HfZrCdAg in P4mm was studied in GAM, where its (ρλ)_ab equals 18.12 10⁻¹⁶ Ω m² and its ρ × λ parallel to the c axis equals 18.27 10⁻¹⁶ Ω m².

Within GGA-PBEsol, Zr₂In₂N in R-3m is found to have a (ρλ)_ab of 15.65 10⁻¹⁶ Ω m², a ρ × λ parallel to the c axis of 19.63 10⁻¹⁶ Ω m², a Poisson's ratio (Voigt–Reuss–Hill average) of 0.289, a polycrystalline longitudinal sound velocity of 4.997 km s⁻¹, a polycrystalline shear wave velocity of 2.723 km s⁻¹ and a ΘD (elastic) of 340.1 K.

TiRh2In in P4/mmm was studied in r²SCAN, where its (ρλ)_ab equals 10.21 10⁻¹⁶ Ω m².

Zn2ScSn in P4/mmm was studied in r²SCAN, where its (ρλ)_ab equals 14.44 10⁻¹⁶ Ω m² and its ρ × λ parallel to the c axis equals 15.04 10⁻¹⁶ Ω m².

Within GGA-PBEsol, LaRuZnB₂ in I-4m2 is found to have a (ρλ)_ab of 9.250 10⁻¹⁶ Ω m², a ρ × λ parallel to the c axis of 13.93 10⁻¹⁶ Ω m², a Poisson's ratio (Voigt–Reuss–Hill average) of 0.270, a polycrystalline longitudinal sound velocity of 5.320 km s⁻¹, a polycrystalline shear wave velocity of 2.985 km s⁻¹ and a ΘD (elastic) of 405.1 K.

Within GGA-PBEsol, LaPtP in I4₁md is found to have a (ρλ)_ab of 21.89 10⁻¹⁶ Ω m², a Poisson's ratio (Voigt–Reuss–Hill average) of 0.330, a polycrystalline longitudinal sound velocity of 4.485 km s⁻¹, a polycrystalline shear wave velocity of 2.259 km s⁻¹ and a ΘD (elastic) of 275.1 K.

LaIr₃Ni₂ in P6/mmm was studied in GGA-PBEsol, where its (ρλ)_ab equals 8.930 10⁻¹⁶ Ω m², its ρ × λ parallel to the c axis equals 10.87 10⁻¹⁶ Ω m², its Poisson's ratio (Voigt–Reuss–Hill average) equals 0.314, its polycrystalline longitudinal sound velocity equals 4.890 km s⁻¹, its polycrystalline shear wave velocity equals 2.545 km s⁻¹ and its ΘD (elastic) equals 337.1 K.

Within r²SCAN, RuRh2Pt in P4/mmm is found to have a (ρλ)_ab of 4.444 10⁻¹⁶ Ω m² and a ρ × λ parallel to the c axis of 7.206 10⁻¹⁶ Ω m².